Simulation summary

[HSE06 with spin–orbit coupling] Cd2SnSiAs4 (I-42m), holes: peak relaxation-time-normalized power factor at 300 K = 14 ×10¹⁰ W/(m K² s), peak relaxation-time-normalized power factor at 600 K = 42 ×10¹⁰ W/(m K² s), peak relaxation-time-normalized power factor at 900 K = 71 ×10¹⁰ W/(m K² s)
[DFT (r2SCAN)] BaAu2GeS4 (C2221), 197Au Mössbauer spectrum: Au quadrupole splitting = -5.02 mm/s, main component Vzz of the EFG tensor at Au = -47.0 ×10²¹ V/m², asymmetry parameter of the electric field gradient at Au = 0.18
[r2SCAN with spin–orbit coupling] cubic Cl6CrCs2In (Fm-3m, cubic): magnetocrystalline anisotropy K = -0.0051 MJ/m³, E_MCA = -0.0092 meV per magnetic atom
[r2SCAN with HSE06 band edges] spinel zinc indate, In(i), growth conditions most conducive to defect formation (remark: further charges may be stable): energy of formation for net charge +1 with the electron chemical potential at the VBM = -1.16 eV
[r2SCAN with spin–orbit coupling] trigonal ordered Ba0.5Ca0.5Fe2O4 (P-31m, trigonal): m_orb(Fe) for M ∥ c = 0.015 Bohr magnetons, Fe orbital magnetic moment (spin quantization axis along [1 −1 0]) = 0.017 Bohr magnetons
[r2SCAN+rVV10 with HSE06 band edges] BaNb7O9(001) (P4/mmm)/germanium telluride (11-20) (R3m) (remark: this method failed a lab check: a barrier's change between two metals on one substrate): barrier height ΦBn = 0.27 eV, barrier height ΦBp = 0.33 eV
[DFT (r2SCAN)] Rb3Na2HgF9 (P-3m1): magnitude of CQ(Hg) = 6.30 MHz, highest ν_NQR(Hg) = 3.15 MHz
[hybrid DFT (HSE06)] trigonal Ce2O6Pa (P-3m1, trigonal): theoretical band-gap energy = 0.24 eV
[DFT (r2SCAN)] BaSrTa2O7 (Immm): effective mass of the electron polaron = 1.3 m0
[r2SCAN with spin–orbit coupling] orthorhombic La2MnSi (Amm2, orthorhombic): orbital magnetic moment of manganese with spins along the a axis = -0.008 Bohr magnetons, orbital magnetic moment of manganese with spins along the b axis = -0.009 Bohr magnetons
[r2SCAN+rVV10 with HSE06 band edges] C2/c Bi2Se3O10(11-1) on P21/c ZrO2(110) (remark: this method missed its lab check): CBM of Bi2Se3O10 relative to ZrO2 = -1.20 eV
[hybrid DFT (HSE06)] Na3BP2 (P21/c), interstitial B (remark: further charges may be stable): E(+1/+3) - E_VBM = 0.20 eV, E_CBM - E(+1/+3) = 2.41 eV, E(-1/+1) - E_VBM = 1.22 eV, E_CBM - E(-1/+1) = 1.38 eV, E(-2/-1) - E_VBM = 2.34 eV, E_CBM - E(-2/-1) = 0.27 eV
[HSE06 with spin–orbit coupling] In0.4375Al0.5625P/Al0.875Ga0.125As interface, pseudomorphic on GaAs(110): CBM of Al0.875Ga0.125As relative to In0.4375Al0.5625P = 0.037 eV
[r2SCAN with HSE06 band edges] kyanite (Al2O5Si) (P-1, triclinic), Si(Al), most favourable growth environment for this defect, position 2i, (x, y, z) = (0.04, 0.32, 0.3): ΔHf (EF = E_VBM + Eg/2) = 0.62 eV
[r2SCAN+rVV10] triclinic In2NiSe4 (P1, triclinic): Ni RMS displacement per axis at 0 K = 0.049 Å, In RMS displacement per axis at 0 K = 0.043 Å, Se RMS displacement per axis at 0 K = 0.046 Å
[r2SCAN with spin–orbit coupling] tetragonal Co2Mg2Si (P4/mbm, tetragonal): m_orb(Co) for M ∥ c = 0.050 Bohr magnetons
[r2SCAN+U] quadruple perovskite Cu3Fe4NdO12, 600 K: 50% quantile of the κL-weighted phonon frequency distribution = 65 cm^-1, 90% quantile of the κL-weighted phonon frequency distribution = 208 cm^-1
[DFT (r2SCAN)] orthorhombic Ce2Cl2HN (Ibam, orthorhombic): net spin moment = 0.33 Bohr magnetons per atom
[DD-RSH-CAM] tetragonal CdSb2Si (I-42d, tetragonal), Cd(Sb): E(0/+1) - E_VBM = 0.43 eV, E_CBM - E(0/+1) = 0.52 eV, E(-1/0) - E_VBM = 0.47 eV, E_CBM - E(-1/0) = 0.47 eV
[r2SCAN with HSE06 band edges] tetragonal scheelite bismuth vanadate, Cr(V): E(0/+1) - E_VBM = 1.96 eV, E_CBM - E(0/+1) = 1.33 eV
[r2SCAN+rVV10 with HSE06 band edges] cobalt monogermanide (100) (C2/m)/Bi12GeO20(110) (I23) (remark: this method failed a lab check: a barrier's change between two metals on one substrate): barrier height ΦBn = 0.85 eV
[DFT (r2SCAN)] orthorhombic O6OsRbRu (Imma, orthorhombic): asymmetry parameter of the electric field gradient at Ru = 0.20
[r2SCAN with spin–orbit coupling] tetragonal Ga2MgRu4Sc (P4/mmm, tetragonal): m_orb(Ru) for M ∥ c = 0.060 Bohr magnetons, orbital magnetic moment of ruthenium with spins along the a axis = 0.061 Bohr magnetons
[DFT (r2SCAN)] orthorhombic HgP2 (Pna21, orthorhombic): main component Vzz of the EFG tensor at Hg = -18.7 ×10²¹ V/m², asymmetry parameter of the electric field gradient at Hg = 0.81, magnitude of CQ(Hg) = 175 MHz, highest ν_NQR(Hg) = 96.8 MHz